Computed values

Q: What does r2SCAN shifted to the HSE06 gap give for Cd2(SO4)(OH)2 (P2_1/c, no. 14)?
A: The refractive index at long wavelengths is 1.68, the electronic permittivity is 2.82, the refractive index at 589 nm is 1.70, the birefringence at long wavelengths is 0.012, the birefringence at 589 nm is 0.014 and the Abbe number is 56.

Task: estimate the r²SCAN result for intermetallic NiPd4Au2 (Cmmm, no. 65).
Answer: volume 15.3 Å³/atom